First-principles data

bismuth pyrotitanate (Bi$_2$Ti$_2$O$_7$) (space group C2/m, #12), vanadium atom occupying a Ti lattice site by r2SCAN with HSE06 band edges => (+/0) thermodynamic transition level above the valence band edge 2.56 eV, (+/0) thermodynamic transition level below the conduction band edge 1.29 eV, (0/−) thermodynamic transition level above the valence band edge 2.80 eV, (0/−) thermodynamic transition level below the conduction band edge 1.06 eV
Ag1 As1 Mg1 O4 (space group I$\bar{4}$, #82), antisite Ag on the Mg sublattice by HSE06 hybrid DFT (remark: further charges may be stable) => (0/−) thermodynamic transition level above the valence band edge 1.54 eV, (0/−) thermodynamic transition level below the conduction band edge 1.97 eV
Cu1 Se2 Y1 (space group P2/m, #10), Cu-site vacancy by HSE06 hybrid DFT => (0/−) thermodynamic transition level above the valence band edge 0.03 eV, (0/−) thermodynamic transition level below the conduction band edge 1.58 eV
I1 Ta1 Te4 (space group P$\bar{1}$, #2), Se atom occupying an I lattice site by HSE06 hybrid DFT => (+/0) thermodynamic transition level above the valence band edge 0.29 eV, (+/0) thermodynamic transition level below the conduction band edge 0.39 eV, (0/−) thermodynamic transition level above the valence band edge 0.30 eV, (0/−) thermodynamic transition level below the conduction band edge 0.37 eV
ScWN3 (space group R3c), interstitial W by r2SCAN with HSE06 band edges (remark: further charges may be stable) => (2+/+) thermodynamic transition level above the valence band edge 2.43 eV, (2+/+) thermodynamic transition level below the conduction band edge 0.01 eV, (+/0) thermodynamic transition level above the valence band edge 2.44 eV, (+/0) thermodynamic transition level below the conduction band edge 0.00 eV
SrSnV2O8 (space group C2/c), Sn on V's site by HSE06 hybrid DFT => (0/−) thermodynamic transition level above the valence band edge 1.77 eV, (0/−) thermodynamic transition level below the conduction band edge 3.08 eV
barium trisulfide (BaS$_3$) (space group P$\bar{4}$2$_1$m, #113), S-site vacancy, crystallographic site 4e, x/a = 0.18, y/b = 0.68, z/c = 0.48 by HSE06 hybrid DFT (remark: further charges may be stable) => (+/0) thermodynamic transition level above the valence band edge 0.16 eV, (+/0) thermodynamic transition level below the conduction band edge 2.32 eV
hexagonal boron nitride, Mg atom occupying a B lattice site neighboring antisite N on the B sublattice by PBE0 (remark: Mg_B–N_B(-2) has rearranged away from the named sites; some electrons of Mg_B–N_B(-2) may be the host's own; the host may rearrange around Mg_B–N_B(-2)) => (−/2−) thermodynamic transition level above the valence band edge 5.44 eV
Ca3In2Si3O12 (space group Ia-3d), Li on Ca's site by HSE06 hybrid DFT (remark: further charges may be stable) => (0/−) thermodynamic transition level above the valence band edge 1.04 eV, (0/−) thermodynamic transition level below the conduction band edge 4.63 eV
Mg2 Te3 Zn1 (space group Cc, #9), Zn-site vacancy by HSE06 hybrid DFT => (−/2−) thermodynamic transition level above the valence band edge 0.97 eV, (−/2−) thermodynamic transition level below the conduction band edge 1.96 eV
Ba1 Te4 Y2 (space group Pnma, #62), K atom occupying a Ba lattice site by HSE06 hybrid DFT => (0/−) thermodynamic transition level above the valence band edge 0.03 eV, (0/−) thermodynamic transition level below the conduction band edge 1.38 eV
Ba2 F1 O3 Sc1 (space group I4mm, #107), antisite O on the F sublattice by r2SCAN with HSE06 band edges (remark: further charges may be stable) => (0/−) thermodynamic transition level above the valence band edge 0.97 eV, (0/−) thermodynamic transition level below the conduction band edge 4.07 eV
F8 Nb2 O1 (space group P2/c, #13), H interstitial by r2SCAN+rVV10 with HSE06 band edges => (+/0) thermodynamic transition level above the valence band edge 4.20 eV, (+/0) thermodynamic transition level below the conduction band edge 2.18 eV
alpha-ZnP2 (space group P43212), Zn vacancy by HSE06 hybrid DFT (remark: further charges may be stable) => (+/0) thermodynamic transition level above the valence band edge 0.25 eV, (+/0) thermodynamic transition level below the conduction band edge 1.90 eV, (0/−) thermodynamic transition level above the valence band edge 0.65 eV, (0/−) thermodynamic transition level below the conduction band edge 1.50 eV, (−/2−) thermodynamic transition level above the valence band edge 0.94 eV, (−/2−) thermodynamic transition level below the conduction band edge 1.20 eV
Al1 Ga1 N2 (space group P3m1, #156), Ga-site vacancy by r2SCAN with HSE06 band edges => (0/−) thermodynamic transition level above the valence band edge 1.79 eV, (0/−) thermodynamic transition level below the conduction band edge 2.43 eV, (2−/3−) thermodynamic transition level above the valence band edge 2.98 eV, (2−/3−) thermodynamic transition level below the conduction band edge 1.23 eV
cubic yttrium sesquioxide, Ca atom occupying an Y lattice site neighboring a Ge atom occupying an Y lattice site by r2SCAN meta-GGA => (2+/+) thermodynamic transition level above the valence band edge -0.12 eV, (+/0) thermodynamic transition level above the valence band edge 0.26 eV, (0/2−) thermodynamic transition level above the valence band edge 3.21 eV